Simulation summary

tetragonal WSi2 in I4/mmm by anisotropic Eliashberg theory in PBEsol, with spin-orbit coupling -> superconducting temperature by anisotropic Eliashberg theory, with spin-orbit coupling 0.0 K
Zr6ReBi2 in No. 189 by anisotropic Eliashberg theory in PBEsol, with spin-orbit coupling -> superconducting temperature by anisotropic Eliashberg theory, with spin-orbit coupling 5.2 K
Ta2Te in No. 129 by anisotropic Eliashberg theory in PBEsol, with spin-orbit coupling -> superconducting temperature by anisotropic Eliashberg theory, with spin-orbit coupling 2.7 K
Ir3Cu in No. 221 by anisotropic Eliashberg theory in PBEsol, with spin-orbit coupling -> superconducting temperature by anisotropic Eliashberg theory, with spin-orbit coupling 11.6 K